Calculated properties

| Compound | Space group | Case | Method | Remark | Result |
|---|---|---|---|---|---|
| diamond (C) | - | O at a substitutional site adjacent to S at a substitutional site, charge +1, spin 1/2, about Cs symmetry, nucleus: C with 4 C at 1.48 to 1.55 Å, 1.48 Å from the atom with the most spin, mean of 2 alike | r2SCAN on HSE06 geometries | in a test radical the isotropic part was over 25% off the all-electron value | carbon-13 contact hyperfine coupling -28.9 MHz; axial component b of the carbon-13 hyperfine tensor (A∥ = a + 2b) 1.28 MHz |
| 4H-SiC | P6_3mc | B incorporated on the C sublattice adjacent to Ge incorporated on the Si sublattice, 4H polytype, charge 0, spin 1/2, on the hexagonal site of Si and the quasi-cubic site of C, about C1 symmetry, nucleus: C with 3 Si at 1.88 to 1.89 Å and 1 Ge at 1.99 Å, 3.16 Å from the atom with the most spin | HSE06 | - | carbon-13 contact hyperfine coupling 14.8 MHz; axial component b of the carbon-13 hyperfine tensor (A∥ = a + 2b) 12.4 MHz; N↑ − N↓ in the atom's Voronoi cell 0.115 electrons; s-projected spin magnetization within the atom's PAW sphere 0.004 electrons; N_p↑ − N_p↓ in the atom's PAW sphere 0.068 electrons |